DFT results

Q: What does r2SCAN+D3(BJ) give for CuAu-ordered GaAs0.5P0.5 (-1.5% (001) biaxial strain)?
A: The volume is 21.0 Å³ per atom.

Q: What does LDA give for Sc2GaAl3N6 (Cm) (+1% axial strain in the [001] direction) (remark: doubtful)?
A: The hole mass (harmonic mean over directions) is 4.782 m_e.

Task: estimate the PBE result for ordered Mg0.25Zn0.75O (I-42m) (-0.75% (001) biaxial strain) (remark: doubtful).
Answer: static dielectric constant 8.9

Task: estimate the PET-OMat-S (machine-learned potential) result for LiSbTe2 (Fd-3m).
Answer: volume 28.8 Å³ per atom

Q: What does PBE0+D3(BJ)-ATM give for ordered Sn0.2Si0.8C (R3m) (9 GPa)?
A: The computed band gap is 2.52 eV.

Task: estimate the PBE+D3(BJ) result for ordered Ga0.5Al0.5Sb0.25As0.75 (Cm).
Answer: volume 24.7 Å³ per atom

Q: What does PBEsol give for W3Ni (Pm-3m)?
A: The volume is 14.4 Å³ per atom.

Q: What does PBEsol give for ordered Ge0.25Si0.75O2 (C2) ((001) in-plane biaxial strain of +1.6%, no out-of-plane cell relaxation)?
A: The mean distance to the nearest neighbour is 1.633 Å, the shortest distance from Ge to its first shell of neighbours is 1.740 Å and the longest distance from Ge to its first shell of neighbours is 1.744 Å.